DFT results

triclinic In5SnSb3Te (space group P1)
functional: r2SCAN + SOC
remark: The undoped crystal's own electrons and holes change the coefficient by 10 μV/K or more up to 10¹⁹ per cm³ at 300 K, up to 10¹⁹ at 600 K and up to 10²⁰ at 900 K, and the second set's often at heavier doping and lower temperature too. Those values, of which some even have their sign reversed, hang on the gap, and on giving electrons and holes the same relaxation time. r2SCAN usually makes a gap too narrow. HSE06 gives these bands a gap of 0.12 eV
300 K intrinsic carrier concentration: 4.1e+17 cm⁻³
600 K intrinsic carrier concentration: 1.6e+18 cm⁻³
900 K intrinsic carrier concentration: 4.4e+18 cm⁻³

orthorhombic Na2MgCl4 (space group Pbam), 300 K
functional: DFT (r2SCAN)
frequency below which phonons contribute 50% of κL in 100 nm grains: 68 cm-1
frequency below which phonons contribute 90% of κL in 100 nm grains: 198 cm-1